DFT (PBEsol) run on HfRhAs in Pnma, Ga substituting for As, 1 in 8 finished: density of electronic states g(E) within roughly 0.4 eV on either side of the Fermi level = 0.420 states/eV per atom
DFT (PBEsol) run on ZrCoPt2 in P4/mmm finished: density of electronic states g(E) within roughly 0.4 eV on either side of the Fermi level = 0.608 states/eV per atom, near-EF spin polarization = -53.29 %, largest atomic spin magnetic moment = 0.850 μ_B
DFT (PBEsol) run on Hf5ZrSi3 in Amm2 finished: density of electronic states g(E) within roughly 0.4 eV on either side of the Fermi level = 0.598 states/eV per atom, Voigt–Reuss–Hill shear modulus = 86.61 GPa, Young's modulus (Voigt–Reuss–Hill average) = 216.8 GPa, maximum phonon frequency at Γ (simulation cell) = 424.8 1/cm, mixing energy relative to Hf2Si and Zr2Si in the P-62m structure = -11.77 meV/atom, VRH Poisson's ratio = 0.251
BLYP run on ZrNi2Si2 in I4/mmm, Fe substituting for Ni, 1 in 10 finished: density of electronic states g(E) within roughly 0.4 eV on either side of the Fermi level = 0.603 states/eV per atom
WC run on HfPo in P63/mmc, (11-20) surface, 7.4 Å film finished: density of electronic states g(E) within roughly 0.4 eV on either side of the Fermi level = 0.584 states/eV per atom
HSE12s run on Ti2GaC MAX phase in P63/mmc finished: density of electronic states g(E) within roughly 0.4 eV on either side of the Fermi level = 0.271 states/eV per atom
HSE06 hybrid DFT run on SrMg2Sn4 in P-1, neutral vacant magnesium site (Va_Mg), supercell of 28 atoms finished: density of electronic states g(E) within roughly 0.4 eV on either side of the Fermi level = 0.310 states/eV per atom
HSE06 hybrid DFT run on La2Au3GaAl4 in P-4m2, tin substitutional on aluminum (Sn_Al) (site 2 of 3), 12.5% Sn-doped finished: density of electronic states g(E) within roughly 0.4 eV on either side of the Fermi level = 0.350 states/eV per atom
HSE06 hybrid DFT run on L12 FePd3, scandium substitutional on iron (Sc_Fe), 1-in-8 replacement finished: density of electronic states g(E) within roughly 0.4 eV on either side of the Fermi level = 0.393 states/eV per atom, near-EF spin polarization = -28.97 %, total magnetic moment per cell = 32.11 μ_B, largest atomic spin magnetic moment = 3.843 μ_B
DFT (PBEsol) run on Sc4NiCu3 in P4/mmm, neutral vacant scandium site (Va_Sc) (8-fold site), supercell of 32 atoms finished: density of electronic states g(E) within roughly 0.4 eV on either side of the Fermi level = 0.778 states/eV per atom
r2SCAN meta-GGA run on rock-salt plutonium monophosphide (remark: doubtful: the cells may be in different spin or electronic states, so their differences needn't come from the stated change) finished: density of electronic states g(E) within roughly 0.4 eV on either side of the Fermi level = 1.591 states/eV per atom, near-EF spin polarization = 97.48 %
rev-vdW-DF2 run on HfCo2NiSi5 in P3m1, gallium substitutional on silicon (Ga_Si) (site 5 of 5), 1-in-20 replacement finished: density of electronic states g(E) within roughly 0.4 eV on either side of the Fermi level = 0.401 states/eV per atom
DFT (PBEsol) run on Si6GeSn5 in Cm, neutral germanium-on-silicon antisite (Ge_Si) (site 3 of 6), supercell of 36 atoms finished: density of electronic states g(E) within roughly 0.4 eV on either side of the Fermi level = 0.133 states/eV per atom
DFT-LDA run on CaGe2P2 in R-3m, tin substitutional on germanium (Sn_Ge), 1-in-14 replacement finished: density of electronic states g(E) within roughly 0.4 eV on either side of the Fermi level = 0.118 states/eV per atom
r2SCAN meta-GGA run on Mg7In in P-6m2 finished: density of electronic states g(E) within roughly 0.4 eV on either side of the Fermi level = 0.388 states/eV per atom
rVV10 run on TaSn3S7Se in P3m1 finished: density of electronic states g(E) within roughly 0.4 eV on either side of the Fermi level = 0.238 states/eV per atom
DFT-LDA run on Sb8Se3 in C2/m, sulfur substitutional on selenium (S_Se) (3-fold site), 1-in-9 replacement finished: density of electronic states g(E) within roughly 0.4 eV on either side of the Fermi level = 0.177 states/eV per atom
r2SCAN meta-GGA run on Fe6Co3PtNi2 in Imm2, neutral Pt-on-Co antisite (site 3 of 3), 36-atom cell finished: density of electronic states g(E) within roughly 0.4 eV on either side of the Fermi level = 0.773 states/eV per atom, near-EF spin polarization = -65.51 %, total magnetic moment per cell = 69.58 μ_B, largest atomic spin magnetic moment = 2.940 μ_B
r²SCAN+rVV10 run on Ti2Ni3 in Cmcm, platinum substitutional on nickel (Pt_Ni) (next to 7 Ni and 5 Ti), 16.7% Pt-doped finished: density of electronic states g(E) within roughly 0.4 eV on either side of the Fermi level = 0.713 states/eV per atom
r2SCAN meta-GGA run on Cu6BiPS8 in F-43m finished: density of electronic states g(E) within roughly 0.4 eV on either side of the Fermi level = 0.373 states/eV per atom, mixing energy relative to Cu3BiS4 and Cu3PS4 in the P-43m structure = 48.07 meV/atom
DFT (PBEsol) run on Zr6BiSb in Pm-3 finished: density of electronic states g(E) within roughly 0.4 eV on either side of the Fermi level = 1.313 states/eV per atom
r2SCAN meta-GGA run on Au6AgIn3 in P21/m finished: density of electronic states g(E) within roughly 0.4 eV on either side of the Fermi level = 0.304 states/eV per atom
HSE06 hybrid DFT run on Y3Pd2Zn in P-3m1 finished: density of electronic states g(E) within roughly 0.4 eV on either side of the Fermi level = 0.543 states/eV per atom
r2SCAN meta-GGA run on La2Pd5Zn2 in P4/mmm, neutral vacant lanthanum site (Va_La) (16-fold site), supercell of 36 atoms finished: density of electronic states g(E) within roughly 0.4 eV on either side of the Fermi level = 0.354 states/eV per atom